Calculated properties

ruthenium metal (Ru) in P63/mmc, no. 194, cleavage along a (0001) plane doped with Ti at Ru sites, 3.95 Ti per nm² or 1 per 4 primitive cells of the plane, neutral cell, cut between atomic planes 2.13 Å apart
functional: r2SCAN+rVV10 on r2SCAN geometries
remark: not checked against measurements
change in the work of rigid separation from the pure host value, per titanium atom: -0.26 eV
peak cohesive stress in unrelaxed cleavage, approximated by the stress at r2SCAN's peak-stress opening: 40.1 GPa
relative change in maximum cleavage stress with respect to the pristine crystal, estimated at the separation where the r²SCAN traction peaks: -4.6 %

cobalt (Co) in P63/mmc, no. 194, cleavage along a (0001) plane doped with Ti at Co sites, 4.78 Ti per nm² or 1 per 4 primitive cells of the plane, neutral cell, cut between atomic planes 1.98 Å apart
functional: RPBE on rescaled PBEsol geometries
remark: not checked against measurements
change in the work of rigid separation from the pure host value, per titanium atom: 0.02 eV
critical cleavage stress σ_c for rigid separation, estimated at the PBEsol peak-stress opening: 28.0 GPa
relative change in cohesive strength vs. the pure crystal (estimated at the separation where the PBEsol traction peaks): -3.1 %